Computed values

1. TeSe5 (space group C2, #5): G0W0 from r2SCAN (with r2SCAN's spin-orbit coupling added) calculated least direct gap by G0W0 with spin-orbit coupling 1.38 eV, calculated excess of the least direct gap over the band gap by G0W0 with spin-orbit coupling 0.05 eV
2. Mg2TaN3 (space group Cmc21): G0W0 from r2SCAN (with r2SCAN's spin-orbit coupling added) calculated least direct gap by G0W0 with spin-orbit coupling 4.80 eV, calculated excess of the least direct gap over the band gap by G0W0 with spin-orbit coupling 0.19 eV